Calculated properties

wurtzite AlN (P63mc), Ti on Al's site next to interstitial H, charge -2, spin 1, about Cs symmetry | r²SCAN on HSE06 geometries | net spin on all the Al atoms 0.19 electrons | net spin on all the H atoms 0.10 electrons | net spin on all the N atoms 0.25 electrons | net spin on all the Ti atoms 1.46 electrons
corundum (aluminum oxide), complex of the O self-interstitial and a substitutional La impurity at the Al site, q = +1, S = 1/2, approximately C1 symmetry | DD-PBE0 on HSE06 geometries | net spin on all the Al atoms 0.00 electrons | net spin on all the La atoms 0.00 electrons | net spin on all the O atoms 1.00 electrons